Calculated properties

Calculations on a Si dangling bond (backed by three Si, a model of the Pb1 centre) with Sb in place of the Si near the interface of SiO2 on Si(001) (0.7 Å into the Si from interface 2) with hybrid DFT (HSE06) (remark: one site in one model; shallow levels aren't counted) yield a charge state of lowest formation energy over the whole Si band gap of 0.00 e. With hybrid DFT (HSE06), we obtain for a Si dangling bond (backed by three Si, a centre of the Pb family) with N in place of the Si near the interface of Si4O5N2 on Si(001) (0.9 Å into the Si from interface 1) (remark: one site in one model; shallow levels aren't counted) a charge state of lowest formation energy over the whole Si band gap of 0.00 e.